{"compound": "bare (0001) face of ruthenium", "system": "reaction [C6H6N]* + Ru(PhEt)(Et-chd) → [C6H6N]Ru(PhEt)* + Et-chd (Ru(PhEt)(Et-chd) = (1-ethyl-1,4-cyclohexadiene)(ethylbenzene)ruthenium) at a full inhibitor layer of aniline (bound by aniline → C6H6N* + ½ H2; 1.9 per nm²), less one molecule per cell,, 1.57 nm² surface unit cell, gas-phase pressure of 10 Pa", "method": "transition-state theory on rev-vdW-DF2//r²SCAN+rVV10", "remark": "not checked against measurements; a spectator ligand has slipped on or left its metal; from a constrained structure, not a true saddle; with estimated vibrations", "log10(r_net / s⁻¹) per site at 150 °C, competing reactions neglected": -26.2, "log10(r_net / s⁻¹) per site at 250 °C, competing reactions neglected": -18.7, "log10(r_net / s⁻¹) per site at 350 °C, competing reactions neglected": -13.6}
{"compound": "amorphous SiO2 surface bearing 4.1 OH groups per nm²", "system": "reaction O-H* + RuO4 → O-RuO3(OH)* at a full inhibitor layer of (dimethylamino)trimethylsilane (bound by SiMe3(NMe2) + H* → SiC3H9* + C2H7N; 2.8 per nm²), less one molecule per cell,, 1.45 nm² surface unit cell, gas-phase pressure of 10 Pa", "method": "transition-state theory on HSE06-D3(BJ)//r²SCAN+rVV10", "remark": "not checked against measurements; its electronic state is in doubt; one patch of a glass that a learned potential made; the product can fall back, so it assumes a further step that takes 1 s; the slab has a lower form; with estimated vibrations", "log10(r_net / s⁻¹) per site at 150 °C, competing reactions neglected": -22.2, "log10(r_net / s⁻¹) per site at 250 °C, competing reactions neglected": -20.3, "log10(r_net / s⁻¹) per site at 350 °C, competing reactions neglected": -19.0}
{"compound": "amorphous Si3N4 with 4.3 NH2 and 4.3 NH per nm²", "system": "reaction Ru(chd)(CO)3 → Ru(chd)(CO)2* + CO (Ru(chd)(CO)3 = tricarbonyl(1,3-cyclohexadiene)ruthenium) at a full inhibitor layer of acetylacetone (enol) (bound by Hacac + NH2* → C5H7O2* + NH3; 3.4 per nm²), 1.16 nm² cell, gas at 10 Pa", "method": "transition-state theory on ωB97M-V//r²SCAN+rVV10", "remark": "not checked against measurements; from a constrained structure, not a true saddle; its edge-sharing tetrahedra may be unusually reactive; one patch of a glass that a learned potential made; the final products' energy is unknown; the slab has a lower form; with estimated vibrations", "log10(r_net / s⁻¹) per site at 150 °C, competing reactions neglected": -57.2, "log10(r_net / s⁻¹) per site at 250 °C, competing reactions neglected": -46.4, "log10(r_net / s⁻¹) per site at 350 °C, competing reactions neglected": -39.1}
{"compound": "bare TiSi2(001) in the C54 phase", "system": "reaction RuCpEt(CO)2 → C9H9O2Ru* + H* (by C-H scission; RuCpEt(CO)2 = dicarbonyl(cyclopentadienyl)(ethyl)ruthenium), 1.57 nm² surface unit cell, gas-phase pressure of 10 Pa", "method": "transition-state theory on optB88-vdW//r²SCAN+rVV10", "remark": "r2SCAN+rVV10 missed its lab check on sticking probabilities; assumes that the H is carried off; includes a rearrangement of the surface; the adsorbed molecule has a nearly broken bond; the product is barely a minimum; the slab has a lower form; with estimated vibrations", "log10(r_net / s⁻¹) per site at 150 °C, competing reactions neglected": 3.9, "log10(r_net / s⁻¹) per site at 250 °C, competing reactions neglected": 4.2, "log10(r_net / s⁻¹) per site at 350 °C, competing reactions neglected": 4.1, "log10(r_net / s⁻¹) per site at 450 °C, competing reactions neglected": 4.1}
{"compound": "bare (110) face of molybdenum", "system": "reaction MoO2Cl2 → MoOCl2* + O* at a full inhibitor layer of CF3COOH (bound by CF3COOH → C2OF3* + O* + ½ H2; 3.9 per nm²), 1.54 nm² surface unit cell, gas-phase pressure of 10 Pa", "method": "transition-state theory on r²SCAN+rVV10", "remark": "not checked against measurements; its electronic state is in doubt; the product can fall back, so it assumes a further step that takes 1 s; with estimated vibrations", "log10(r_net / s⁻¹) per site at 250 °C, competing reactions neglected": -2.4, "log10(r_net / s⁻¹) per site at 400 °C, competing reactions neglected": -2.4, "log10(r_net / s⁻¹) per site at 550 °C, competing reactions neglected": -4.4}
{"compound": "H/O/TiN(111) with a full O layer on the next-layer N sites and an H:O ratio of 1:3, H sitting on O", "system": "reaction O-H* + HfCpCl3 → O-Hf(C5H5)Cl2* + HCl (HfCpCl3 = trichloro(cyclopentadienyl)hafnium), 0.93 nm² surface unit cell, gas-phase pressure of 10 Pa", "method": "transition-state theory on r²SCAN+rVV10", "remark": "this method missed its lab check on sticking probabilities; a lower path may exist; other bonds change too", "log10(r_net / s⁻¹) per site at 150 °C, competing reactions neglected": -0.5, "log10(r_net / s⁻¹) per site at 250 °C, competing reactions neglected": -0.8, "log10(r_net / s⁻¹) per site at 350 °C, competing reactions neglected": -1.0, "log10(r_net / s⁻¹) per site at 450 °C, competing reactions neglected": -1.1}
{"compound": "bare (110) face of tungsten", "system": "reaction Mo(CO)6 → Mo(CO)5* + CO* at a full inhibitor layer of N,N-dimethylaniline (bound by PhNMe2 → C8H10N* + ½ H2; 2.0 per nm²), less one molecule per cell,, 1.48 nm² surface unit cell, gas-phase pressure of 10 Pa", "method": "transition-state theory on rev-vdW-DF2//r²SCAN+rVV10", "remark": "not checked against measurements; from a constrained structure, not a true saddle; other bonds change too; the product can fall back, so it assumes a further step that takes 1 s; with estimated vibrations", "log10(r_net / s⁻¹) per site at 150 °C, competing reactions neglected": 0.8, "log10(r_net / s⁻¹) per site at 250 °C, competing reactions neglected": 0.7, "log10(r_net / s⁻¹) per site at 350 °C, competing reactions neglected": 0.6}
{"compound": "bare Cu(111)", "system": "reaction Co(CO)3(NO) → O* + C3CoNO3*, 0.88 nm² cell, gas at 10 Pa", "method": "transition-state theory on optB88-vdW//r²SCAN+rVV10", "remark": "r2SCAN+rVV10 missed its lab check on sticking probabilities; the product can fall back, so it assumes a further step that takes 1 s; with estimated vibrations", "log10(r_net / s⁻¹) per site at 150 °C, competing reactions neglected": -2.6, "log10(r_net / s⁻¹) per site at 250 °C, competing reactions neglected": -2.2, "log10(r_net / s⁻¹) per site at 350 °C, competing reactions neglected": -3.0, "log10(r_net / s⁻¹) per site at 450 °C, competing reactions neglected": -4.3}
{"compound": "amorphous HfO2 surface bearing 6.7 OH groups per nm²", "system": "reaction O-H* + HfI4 → O-HfI3* + HI at a full inhibitor layer of bis(dimethylamino)dimethylsilane (bound by SiMe2(NMe2)2 + H* → SiC4H12N* + C2H7N; 1.7 per nm²), 1.19 nm² surface unit cell, gas-phase pressure of 10 Pa", "method": "transition-state theory on rev-vdW-DF2//r²SCAN+rVV10", "remark": "not checked against measurements; an unconfirmed saddle; includes a rearrangement of the surface; one patch of a glass that a learned potential made; other bonds change too; with estimated vibrations", "log10(r_net / s⁻¹) per site at 150 °C, competing reactions neglected": 3.9, "log10(r_net / s⁻¹) per site at 250 °C, competing reactions neglected": 3.3, "log10(r_net / s⁻¹) per site at 350 °C, competing reactions neglected": 2.4}
{"compound": "wurtzite-type CoO(0001) surface with a bridging OH coverage of 5.7 nm⁻² (model of the native oxide of Co)", "system": "reaction [C2H3O2]* + Ru(tmm)(CO)3 → [C2H3O2]Ru(tmm)(CO)2* + CO (Ru(tmm)(CO)3 = tricarbonyl(trimethylenemethane)ruthenium) at a full inhibitor layer of acetic acid (bound by AcOH + OH* → C2H3O2* + H2O; 5.7 per nm²), less one molecule per cell,, 1.40 nm² surface unit cell, gas-phase pressure of 10 Pa", "method": "transition-state theory on optB88-vdW//r²SCAN+rVV10", "remark": "not checked against measurements; an unconfirmed saddle; this method nearly closes the oxide's gap; with estimated vibrations", "log10(r_net / s⁻¹) per site at 150 °C, competing reactions neglected": -25.1, "log10(r_net / s⁻¹) per site at 250 °C, competing reactions neglected": -20.5, "log10(r_net / s⁻¹) per site at 350 °C, competing reactions neglected": -17.4}
{"compound": "amorphous Al2O3 surface bearing 7.2 OH groups per nm²", "system": "reaction [C5H7O2]* + Hf(NMe2)4 → NMe2* + [C5H7O2]Hf(NMe2)3* (Hf(NMe2)4 = tetrakis(dimethylamido)hafnium) at a full inhibitor layer of acetylacetone (enol) (bound by Hacac + OH* → C5H7O2* + H2O; 3.6 per nm²), 1.11 nm² surface unit cell, gas-phase pressure of 10 Pa", "method": "transition-state theory on HSE06-D3(BJ)//r²SCAN+rVV10", "remark": "not checked against measurements; a higher saddle may lie on the way; from a constrained structure, not a true saddle; one patch of a glass that a learned potential made; the product can fall back, so it assumes a further step that takes 1 s; the slab has a lower form; with estimated vibrations", "log10(r_net / s⁻¹) per site at 150 °C, competing reactions neglected": -21.7, "log10(r_net / s⁻¹) per site at 250 °C, competing reactions neglected": -21.1, "log10(r_net / s⁻¹) per site at 350 °C, competing reactions neglected": -20.7}
{"compound": "hydroxylated m-ZrO2(-111) surface (4.5 bridging OH/nm²)", "system": "reaction O-H* + Ru(EtCp)2 → O-Ru(EtCp)* + EtCpH (Ru(EtCp)2 = bis(ethylcyclopentadienyl)ruthenium), 1.33 nm² surface unit cell, gas-phase pressure of 10 Pa", "method": "transition-state theory on optB88-vdW//r²SCAN+rVV10", "remark": "r2SCAN+rVV10 missed its lab check on sticking probabilities; an upper limit", "log10(r_net / s⁻¹) per site at 150 °C, competing reactions neglected": -8.5, "log10(r_net / s⁻¹) per site at 250 °C, competing reactions neglected": -7.2, "log10(r_net / s⁻¹) per site at 350 °C, competing reactions neglected": -6.3, "log10(r_net / s⁻¹) per site at 450 °C, competing reactions neglected": -5.7}